Calculated properties

Formula & Symmetry & Case & Method & Remark & Result \\
\hline
α-cristobalite SiO$_2$(101) slab with single (Q3) silanols at a coverage of 4.9 nm⁻² & - & surface O atom (bonded to H and Si, and to Nb of the adsorbate; donating an H bond to O; level with the adsorbate-free surface's top heavy atom) beside intact adsorbed NbF5, surface coverage 0.61 nm⁻² & r2SCAN ΔSCF on r2SCAN+rVV10 geometries & its lab check passed, but had no case like this & E$_B$(O 1s) (adsorbate-free surface E$_{vac}$ = 0, calibrated to one experimental line) 539.63 eV; O 1s binding energy shift relative to the substrate peak 1.66 eV; initial-state component of the O 1s binding energy shift with respect to the substrate line 1.43 eV; final-state (screening) contribution to the O 1s binding energy shift from the substrate line 0.23 eV \\
a-InGaZnO$_4$ (low density, 4.75 g/cc) & - & O atom (bonded to 1 In and 2 Ga; 2.85 Å from the defect) at an O vacancy (charge 0; the missing O was bonded to 2 In and 1 Ga; nearest metals Ga at 1.6 Å, In at 1.8 Å, In at 2.4 Å, Ga at 3.4 Å and In at 3.6 Å) & LAK on r2SCAN geometries & such values missed their lab check; a learned potential made the glass & electric quadrupole coupling constant C_Q of the O-17 nucleus 4.73 MHz \\
C segregated at the Σ5 (310)[001] symmetric tilt grain boundary in fcc Rh & - & 1 solute atom per 0.91 nm² & RPBE & only its sign in r2SCAN was checked against measurements & effect of solute on work of separation, per solute atom, Rice-Wang (positive = cohesion-enhancing, negative = embrittling), ground-state solute site on either fracture surface -0.52 eV \\
hydrogen interstitial (H_i) in amorphous In-Zn oxide with In:Zn = 2:1 & - & N = 168 atoms, sample 2, E$_F$ − E$_{CBM}$ = 0, with respect to ½H$_2$ & HSE06 (relaxed in HSE06) & a learned potential made the glass; the activation energy is too high, to judge by measurements & formation energy of the most stable site plus percolation barrier for migration, charge +1 -0.18 eV \\
a free-standing (10-10) film of 8 cation layers cut from α (corundum, R-3c) Al2O3 & - & indexed on a 4.8 × 4.8 × 13.0 Å cell, bare & one-shot HSE06 on r2SCAN+rVV10 orbitals and geometries & not checked against measurements & surface energy (mean of both faces) 2.21 J/m^2; energy relative to the bulk α (corundum, R-3c) phase 531.5 meV per cation \\
CaPdIn$_2$ & #63 & r²SCAN geometry, a < c < b setting & GGA-PBEsol & - & (ρ₀λ)_a, constant mean free path 15.7 ×10⁻¹⁶ Ω m²; ρ₀λ product along b (constant mean free path approximation) 19.7 ×10⁻¹⁶ Ω m²; ρ₀λ product along c (constant mean free path approximation) 12.2 ×10⁻¹⁶ Ω m²; resistivity times electron mean free path (same λ for all states, from the directional mean of the conductivity) 15.3 ×10⁻¹⁶ Ω m² \\
amorphous MoO3 with 4.1 OH per nm² (a model of molybdenum's native oxide), carrying the product of O-H* + MoO2Cl2 → O-MoO2Cl* + HCl & - & H2 adsorbed, 1.46 nm² cell & r2SCAN+rVV10 & not checked against measurements; one patch of a glass that a learned potential made; the precursor's own reaction is doubtful & ΔE$_{ads}$ for the molecularly adsorbed state (negative = stable) -0.04 eV \\
gas-phase reaction [AlMe2I]2 → 2 AlMe2I & - & - & PBE0-D3(BJ) & - & 298 K dissociation enthalpy 121.5 kJ mol⁻¹; ΔS(298 K, 1 bar) for the reaction 194 J/(mol K) \\